Within GGA-PBEsol, the cubic RuVSi (110) surface (F-43m, #216) (8.0 Å film) is found to have a work function of 4.26 eV.
Within GGA-PBE, a neutral Si vacancy (site 3 of 4) in SnSi7 (P-4m2) (32-atom cell) is found to have an average displacement of first-nearest-neighbor atoms away from the defect site of -0.132 Å and a greatest distance moved by any host atom of 0.165 Å.
the rhombohedral Al<sub>2</sub>Ga<sub>2</sub>InSb<sub>5</sub> (11-20) surface (R3m, #160) (8.9 Å film) was studied in LDA, where its VBM depth below vacuum equals 4.86 eV.
A neutral B vacancy (next to 6 B) in rhombohedral B4C (R-3m) (30-atom cell) was studied in GGA-PBEsol, where its theoretical energy gap between occupied and unoccupied states equals 0.000 eV.
Within r²SCAN, the (11-20) surface of CdHg2Te3 (P3m1) (6.9 Å film) is found to have a γ<sub>surf</sub> of 0.21 J m⁻².
A Bi atom occupying a Ge lattice site in ilmenite-type manganese metagermanate (1 in 8) was studied in SCAN (remark: doubtful: it includes the strain energy of another functional's geometry), where its substitution energy equals 3.87 eV.
A P atom occupying a N lattice site (site 2 of 3) in monoclinic NbTiHfN<sub>3</sub> (C2, #5) (1 in 15) was studied in GGA-PBEsol, where its lattice parameter a equals 5.422 Å, its unit-cell edge length b equals 9.383 Å, its c lattice constant equals 3.137 Å, its mean dopant–neighbour distance over the 6 closest atoms equals 2.380 Å and its ΔV/V (per-atom volumes) equals 3.597 %.
the hexagonal InC (0001) surface (P6<sub>3</sub>/mmc, #194) (12.5 Å film) was studied in WC, where its work function equals 4.41 eV.
Within GGA-PBE, monoclinic Cd<sub>2</sub>K<sub>2</sub>O<sub>3</sub> (P2<sub>1</sub>/c, #14) (remark: doubtful: it includes the strain energy of another functional's geometry) is found to have a formation energy per atom of -1.11 eV/atom.
Within PBE+D3(BJ), the (010) surface of Al2GeSiO7 (Cm) (11.8 Å film) is found to have a VBM depth below vacuum of 7.10 eV.
A neutral O interstitial in PdAs2 (Pa-3) (24-atom cell) was studied in LDA, where its greatest distance moved by any host atom equals 0.484 Å.
the rhombohedral ZnCdSSe (11-20) surface (R3m, #160) (10.0 Å film) was studied in Stillinger-Weber (force field), where its γ<sub>surf</sub> equals 0.85 J m⁻².
Within GGA-PBEsol, a neutral N interstitial in zinc-blende GaN (F-43m) (32-atom cell) is found to have a total magnetization of the cell of 1.066 μB and a largest local magnetic moment (spin contribution) of 0.293 μB.
the monoclinic ordered Ge<sub>0.5</sub>Si<sub>0.5</sub>O<sub>2</sub> (001) surface (P2<sub>1</sub>, #4) (21.1 Å film) was studied in GGA-PBEsol, where its average nearest-neighbour interatomic distance equals 1.653 Å, its film thickness measured between the outermost atomic centers equals 20.77 Å and its minimum interatomic distance equals 1.619 Å.
Within TPSS, orthorhombic LaB<sub>4</sub>C<sub>2</sub> (Amm2, #38) (remark: doubtful: the average over energy may be far from the value at the Fermi level itself, and can even change the other way) is found to have a near-Fermi-level density of states (DOS, window half-width ≈ 0.4 eV) of 0.205 states/eV per atom.
Within rev-vdW-DF2, a neutral missing Se atom (site 4 of 4) in orthorhombic W<sub>2</sub>NbTaSe<sub>8</sub> (Pmm2, #25) (24-atom cell) (remark: doubtful) is found to have a near-Fermi-level density of states (DOS, window half-width ≈ 0.4 eV) of 0.454 states/eV per atom.